Calculated properties

When AuVS2 (space group R-3m) (at 20 GPa) is calculated with PBEsol+DMFT, the largest long-lived d-shell local moment in the paramagnetic state is 0.183 Bohr magnetons, the instantaneous d-shell moment (maximum over sites) is 1.810 Bohr magnetons and the effective mass enhancement is 1.195.
When ordered Al3Te3.5Se0.5 (space group Pm) (at 2 GPa) is calculated with BEEF-vdW (remark: doubtful: the average over energy may be far from the value at the Fermi level itself, and can even change the other way), the mean density of states in a window of roughly ±0.4 eV centred on E_F is 0.199 states/eV per atom.
We ran EAM (force field) on Al2Ni (space group I41/amd) (remark: doubtful: it relaxed to a cell whose proportions differ from the given one's by over 8%) and found that its atomic volume is 15.8 Å³/atom.
We ran HSE06 on Cr7Ge (space group Pm-3) (remark: without LO-TO splitting) and found that its highest-frequency Γ mode without LO–TO splitting is 337 cm⁻¹.
We ran LDA on Ga4CO4 (space group Cmc21) (on the lattice of Al4CO4) and found that its calculated direct gap E_g,dir is 3.143 eV.
When IrAgCuAl5 (space group P3m1) is calculated with HSE06, the mean density of states in a window of roughly ±0.2 eV centred on E_F is 0.236 states/eV per atom.
We ran PBEsol+D3 on Cd5Hg2Se7 (space group R3m) (remark: doubtful: it includes the strain energy of another functional's geometry) and found that its enthalpy of formation is -0.42 eV per atom.
We ran r2SCAN on Na3Mn2BiO6 (space group C2) (+1.5% biaxial strain in the (001) plane) and found that its effective mass of electrons is 1.73 mₑ.